{"formula": "Ba4W2SO7", "sg": "C2/m", "xc": "PET-MAD-S 1.6 (machine-learned potential)", "isotropic shear modulus μ (Hill approximation) [GPa]": 46.88, "E_Hill [GPa]": 123.8, "Poisson's ratio from the Hill-averaged bulk and shear moduli": 0.320, "vL (polycrystal) [km/s]": 4.860, "shear sound speed (polycrystalline) [km/s]": 2.501, "Debye temperature derived from elastic moduli [K]": 325.6}
{"formula": "Ba2Cu2BiSb", "sg": "#115", "xc": "optB86b-vdW", "E_form [eV per atom]": -0.47}